Computed values

the barium magnesium rhodium oxide Ba3MgRhO6 (R-3c) was studied in r²SCAN, where its electron density of states mass equals 4.1 m_e, its effective density of conduction states at 300 K equals 2.1e+20 per cm³, its distance to the next conduction band of its spin equals 0.00 eV, its distance to the conduction bottom of the other spin equals 2.40 eV, its hole mass equals 3.2 m_e and its hole density of states mass equals 2.1 m_e.